First-principles data

Compound  Symmetry  Case  Functional  Remark  Result
Cd2SeTe  R-3m  -  LDA  -  formation energy -0.34 eV/atom
PbCdSe2  R-3m  -  PBE  -  electron effective mass 0.20 m_e
AlInN2  R-3m  -  PBEsol  -  volume 10.4 Å³/atom
Ba6AgIn  P-6m2  -  PBEsol  doubtful  lattice constant c 5.952 Å; mean distance to the nearest neighbour 3.677 Å; shortest distance from In to its first shell of neighbours 3.669 Å
CdSSeZn  P3m1  under biaxial strain of +2% in the (0001) plane  Stillinger-Weber (force field)  -  energy relative to the unstrained cell 8.053 meV/atom; mean in-plane stress, positive in tension 2.674 GPa
Mg2VCr2O8  Cmce  -  r²SCAN  -  largest spin moment on one atom 1.920 μB
Co2Cu2InTl  P-6m2  -  PET-OMat-S (machine-learned potential)  without LO-TO splitting  highest zone-center phonon 209 cm-1
CdHf2  I4/mmm  -  PBE  -  volume 21.9 Å³/atom
Cu3ScSe3  R-3  under biaxial strain of -1.5% in the (0001) plane  vdW-DF-cx  -  volume 18.1 Å³/atom
LiNaS2  P3m1  under biaxial strain of +1.5% in the (0001) plane  TASK  -  electron effective mass 0.73 m_e
sodium lanthanum titanate  I-42m  -  HSE06  -  calculated band gap 3.56 eV
WMoN2  P3m1  -1% biaxial strain in the (0001) plane  PBE  -  density of states within about 0.4 eV of the Fermi level 0.403 states/eV per atom; energy relative to the unstrained cell 3.946 meV/atom; mean in-plane stress, positive in tension -6.492 GPa